First-principles data

crystal  symmetry  method  result
NaBa₃Pu₂O₉  P1  r²SCAN+U  average volume per atom 16.1 Å3/atom
Zr₃Ru₂Ag  P4/mmm  r2SCAN meta-GGA  CIELAB lightness L* 77; a* value 2; colour coordinate b* 6; CIELAB chroma 6
Mn2ZnGa2  C2/m  r2SCAN meta-GGA  mean Bader charge on manganese atoms 0.22 e; mean Bader charge on zinc atoms 0.06 e; mean Bader charge on gallium atoms -0.25 e
C₁₆H₁₆Cl₂N₂O₃  P1̄  r²SCAN+rVV10 shifted to the HSE06 gap  refractive index in the long-wavelength limit 1.84; electronic contribution to the dielectric constant 3.40; 589 nm refractive index 1.94; long-wavelength Δn 0.602; birefringence at a wavelength of 589 nm 0.770; lowest photon energy with direct absorption coefficient α_dir ≥ 1 μm⁻¹ 3.60 eV